Calculated properties

| formula | space group | case | theory | result |
|---|---|---|---|---|
| Sb$_{2}$Te$_{3}$ | - | 2D sheet, uniaxially strained in-plane by +2%, normal to a shortest lattice vector | DFT (LDA) | electron affinity 4.30 eV |
| trigonal ordered In$_{0.125}$Ga$_{0.875}$Se | P3m1, trigonal | - | PBE+D3(BJ) | volume 25.0 Å³/atom |